We ran DFT-PBEsol on the band of the rock of GeH3 bonded to Si (mixed with the motion of the slab's own bonds; 2 modes per cell) at the reacting site after the step GeH4(g) → GeH3* + H* (at the two atoms of one dimer (bare Si and bare Si)) on adsorbate-free Si(001)-(2x1) (computational cell 2.4 nm² in area) (remark: not checked against measurements; the product may have lower forms) and found that its IR intensity per cell with the field normal to the surface is 0.7 km/mol.
When the band of the O-H stretch of OH bonded to Si (3 modes per cell) at the reacting site before the step O-H* + SiMe3Cl → O-SiMe2Cl* + CH4 on hydroxylated (101) face of α-cristobalite SiO₂ with 4.9 OH nm⁻² present as single silanols (computational cell 1.6 nm² in area) is calculated with r2SCAN+rVV10 (remark: not checked against measurements), the IR intensity per cell with the field normal to the surface is 12 km/mol.